Fe₄Mn₃ in I4/mmm was studied in MEAM (force field) (remark: without LO-TO splitting), where its maximum zone-center phonon frequency (no LO-TO splitting) equals 260 1/cm.

Ag₃La₅ in P4/mmm was studied in MACE-MPA-0 (machine-learned potential) (remark: without LO-TO splitting), where its maximum zone-center phonon frequency (no LO-TO splitting) equals 91 1/cm.

Within SevenNet-l3i5 (machine-learned potential), Mo2CoNi2Si4 in P-3m1 (remark: without LO-TO splitting) is found to have a maximum zone-center phonon frequency (no LO-TO splitting) of 438 1/cm.

Within GGA-PBEsol, ordered Ga₀.₅Al₁.₅NP in Cm (remark: without LO-TO splitting) is found to have a maximum zone-center phonon frequency (no LO-TO splitting) of 653 1/cm.